{"formula": "monoclinic LiMgCd3InO6", "sg": "C2/c", "xc": "r2SCAN", "net moment [μB/atom]": 0.00}
{"formula": "Sr2AlNbO6", "sg": "Fm-3m", "xc": "r2SCAN", "net moment [μB/atom]": 0.00}
{"formula": "orthorhombic ScSbO3", "sg": "Pnma", "xc": "r2SCAN", "net moment [μB/atom]": 0.00}
{"formula": "orthorhombic Hf12Re5Os4Ag5", "sg": "Cmmm", "xc": "r2SCAN", "net moment [μB/atom]": 0.00}
{"formula": "monoclinic NbFeAs4", "sg": "Cm", "xc": "r2SCAN", "remark": "the magnetic order is undecided", "net moment [μB/atom]": 0.45}
{"formula": "tetragonal Cu16BeGa6ZrB8S32", "sg": "P-4", "xc": "r2SCANh", "net moment [μB/atom]": 0.00}
{"formula": "orthorhombic PbO2", "sg": "Pnma", "xc": "r2SCAN", "net moment [μB/atom]": 0.00}
{"formula": "Han blue (BaCuSi4O10)", "xc": "r2SCAN+U", "remark": "the magnetic order is undecided", "net moment [μB/atom]": 0.06}
{"formula": "LiNd3CuTi(SO4)4(TeO3)4", "sg": "P1", "xc": "r2SCAN+U", "remark": "4f moments left out; the magnetic order is undecided", "net moment [μB/atom]": 0.02}
{"formula": "FeNi15Ga2Sb2", "sg": "R-3m", "xc": "r2SCAN", "net moment [μB/atom]": 0.36}
{"formula": "Mg7Be16N15", "sg": "P-31m", "xc": "r2SCAN", "net moment [μB/atom]": 0.00}
{"formula": "orthorhombic Sc3TiC2", "sg": "Pmma", "xc": "r2SCAN", "net moment [μB/atom]": 0.00}
{"formula": "LaCuSi", "sg": "P63/mmc", "xc": "r2SCAN", "net moment [μB/atom]": 0.00}
{"formula": "monoclinic FeAsO4", "xc": "r2SCAN", "net moment [μB/atom]": 0.00}
{"formula": "trigonal In4TeSe3", "sg": "P3m1", "xc": "r2SCAN+rVV10", "net moment [μB/atom]": 0.00}
{"formula": "tetragonal YGaN", "sg": "P4/nmm", "xc": "r2SCAN", "net moment [μB/atom]": 0.00}
{"formula": "triclinic K3SbO", "sg": "P-1", "xc": "r2SCAN+rVV10", "net moment [μB/atom]": 0.00}
{"formula": "tetragonal Sr2CoRuO6", "sg": "P4/mbm", "xc": "r2SCAN", "net moment [μB/atom]": 0.60}
{"formula": "monoclinic MgZnPN3", "sg": "Cc", "xc": "r2SCAN+rVV10", "net moment [μB/atom]": 0.00}
{"formula": "trigonal TiV2N3", "sg": "P-3m1", "xc": "r2SCAN", "net moment [μB/atom]": 0.00}
{"formula": "tetragonal AlPS4", "sg": "P-42c", "xc": "HSE06", "net moment [μB/atom]": 0.00}
{"formula": "Mg2PtO4", "sg": "Imma", "xc": "r2SCAN", "net moment [μB/atom]": 0.00}
{"formula": "triclinic Au8WTcSb6F48", "sg": "P-1", "xc": "r2SCAN+rVV10", "remark": "the magnetic order is undecided", "net moment [μB/atom]": 0.05}
{"formula": "monoclinic RbYP4O12", "sg": "P21/c", "xc": "r2SCAN", "net moment [μB/atom]": 0.00}
{"formula": "trigonal Ba4RhPd3", "sg": "P-3m1", "xc": "r2SCAN", "net moment [μB/atom]": 0.00}
{"formula": "tetragonal NaBaAgSiO4", "sg": "P-421m", "xc": "r2SCAN", "net moment [μB/atom]": 0.00}
{"formula": "CaGe2As2", "sg": "R-3m", "xc": "r2SCAN+rVV10", "net moment [μB/atom]": 0.00}
{"formula": "monoclinic Y8Co4PdSi4H3I7", "sg": "Cm", "xc": "r2SCAN", "remark": "the magnetic order is undecided", "net moment [μB/atom]": 0.06}
{"formula": "trigonal Ba8Hf3Ta4O24", "sg": "P-3m1", "xc": "r2SCAN", "net moment [μB/atom]": 0.00}
{"formula": "W12Te2Se11S11", "sg": "P31m", "xc": "r2SCAN+D4", "net moment [μB/atom]": 0.00}
{"formula": "cubic MgSc2O4", "sg": "Fd-3m", "xc": "HSE06", "net moment [μB/atom]": 0.00}
{"formula": "hexagonal BaInGe4N7", "sg": "P63mc", "xc": "r2SCAN", "net moment [μB/atom]": 0.00}